compound	symmetry	system	functional	remark	result
PF<sub>5</sub>	P6<sub>3</sub>/mmc	-	r2SCAN+rVV10	-	net spin moment 0.00 μ_B/atom
BaCuInS3	Pmn21	-	hybrid DFT (HSE06)	-	calculated minimum direct energy gap 1.88 eV; calculated E<sub>g</sub>^SOC 1.86 eV
Bi<sub>6</sub>ThTcO<sub>32</sub>N<sub>8</sub>	Cm	-	hybrid DFT (HSE06)	-	calculated VBM–CBM gap 2.53 eV
Ga<sub>4</sub>Mg<sub>2</sub>O<sub>2</sub>S<sub>5</sub>Cl<sub>2</sub>	P-3m1	-	r2SCAN+rVV10	-	energy above the lowest-energy combination of other phases 77 meV atom⁻¹
AuCa<sub>2</sub>Ge<sub>3</sub>	Fmmm	-	DFT (r2SCAN)	-	cell volume per atom 22.6 Å³/atom
Cu<sub>6</sub>KO<sub>8</sub>	C2/m	-	r2SCAN+U+rVV10	-	G 24 GPa; elastic modulus (E) 61 GPa
Gd<sub>2</sub>RbH<sub>2</sub>S<sub>2</sub>	P6<sub>3</sub>/mmc	-	DFT (r2SCAN)	the magnetic order is undecided	largest local moment 6.92 μB; μ<sub>0M</sub> 1.17 T; unsigned degree of spin polarisation at E<sub>F</sub> 82 %; magnetic energy difference ΔE = E<sub>other</sub> − E<sub>FM</sub> (lowest-energy other order) 0.0 meV per magnetic atom
Mo<sub>4</sub>Ni<sub>3</sub>O<sub>15</sub>	P-1	-	r2SCAN+U+rVV10, for its lowest face	-	γ<sub>s</sub> 0.45 J/m^2; ionization potential of the surface 8.63 eV
(0001)-oriented MgLi<sub>2</sub>O<sub>2</sub> surface	P6<sub>3</sub>/mmc	-	band alignment in G0W0 (on r2SCAN's bands)	from the mean of two faces 1.9 eV apart; the crystal distorts in a learned potential	ionisation energy of the most stable surface (G₀W₀) 6.79 eV; G0W0 electron affinity of the most stable surface 0.01 eV
NiMn	P2<sub>1</sub>/m	-	DFT (r2SCAN)	-	largest local moment 3.77 μB; μ<sub>0M</sub> 0.00 T; unsigned degree of spin polarisation at E<sub>F</sub> 0.00 %; magnetic energy difference ΔE = E<sub>other</sub> − E<sub>FM</sub> (lowest-energy other order) -5 meV per magnetic atom
Zn<sub>3</sub>As<sub>2</sub>O<sub>6</sub>	Pbam	-	DFT (r2SCAN)	-	G 19 GPa; elastic modulus (E) 52 GPa
Y2ReIr3	R-3m	(10-11) surface	DFT (r2SCAN)	-	E<sub>surf</sub> 2.08 J/m^2
ZrCu<sub>2</sub>Se<sub>3</sub>	C2/m	-	DFT (r2SCAN)	-	mass per unit volume 5.94 g/cm³; energy above the lowest-energy combination of other phases -20 meV atom⁻¹; crystal binding energy relative to isolated atoms 4.40 eV per atom
La<sub>2</sub>BC	C2/m	-	DFT (r2SCAN)	-	mass per unit volume 5.25 g/cm³; crystal binding energy relative to isolated atoms 5.77 eV per atom; density of states at the Fermi level 0.75 per eV per atom
NiFeHfTi2Mo18S41	P1	-	DFT (r2SCAN)	-	mass per unit volume 4.80 g/cm³; energy above the lowest-energy combination of other phases 85 meV atom⁻¹; crystal binding energy relative to isolated atoms 4.82 eV per atom; density of states at the Fermi level 0.14 per eV per atom
GaSr<sub>2</sub>S<sub>3</sub>	C2/m	-	hybrid DFT (HSE06)	-	calculated VBM–CBM gap 2.69 eV
PbCa<sub>3</sub>S<sub>4</sub>	C2/m	-	hybrid DFT (HSE06)	-	calculated minimum direct energy gap 3.02 eV; calculated E<sub>g</sub>^SOC 2.85 eV
(01-18)-oriented Bi<sub>7</sub>Na<sub>3</sub>K<sub>3</sub>Te<sub>14</sub> surface	R-3	-	r2SCAN+rVV10	-	E<sub>surf</sub> 0.39 J/m^2
AuCO3	Cmcm	(111) surface	DFT (r2SCAN)	-	E<sub>surf</sub> 0.07 J/m^2
SrReO4	I41/a	-	DFT (r2SCAN)	-	net spin moment 0.00 μ_B/atom
Bi<sub>2</sub>Nb<sub>7</sub>K	P4/nmm	-	r2SCAN+rVV10	-	mean specific surface energy of the Wulff polyhedron 0.29 J/m^2; fractional area of the dominant set of symmetry-equivalent faces on the Wulff polyhedron 84 %; degree of flatness of the equilibrium particle shape 9.65; equilibrium crystal shape (ECS) elongation 1; sphericity of the equilibrium crystal shape 0.45
Al<sub>4</sub>Li<sub>4</sub>AsSe<sub>6</sub>Br	F-43m	-	r2SCAN+rVV10	-	net spin moment 0.00 μ_B/atom
W<sub>2</sub>TaAs	P4/nmm	-	DFT (r2SCAN)	-	mass per unit volume 15.57 g/cm³; energy above the lowest-energy combination of other phases 121 meV atom⁻¹; crystal binding energy relative to isolated atoms 6.89 eV per atom; density of states at the Fermi level 0.34 per eV per atom
BiSc<sub>3</sub>Ba	I4/mmm	-	r2SCAN+rVV10	-	cell volume per atom 30.8 Å³/atom